Calculated properties

r2SCAN shifted to the HSE06 gap predicts that NaGdSiS₄ [No. 4] has a static refractive index n(0) of 2.18, a high-frequency dielectric constant ε∞ of 4.74, a refractive index n (λ = 589 nm) of 2.26, a Δn(λ → ∞) of 0.084, a birefringence at a wavelength of 589 nm of 0.100 and a Vd of 21. r2SCAN+rVV10 shifted to the HSE06 gap gives ZnGaCl₄ [No. 2] a static refractive index n(0) of 1.83, a high-frequency dielectric constant ε∞ of 3.34, a refractive index n (λ = 589 nm) of 1.87, a Δn(λ → ∞) of 0.062, a birefringence at a wavelength of 589 nm of 0.076 and a Vd of 28.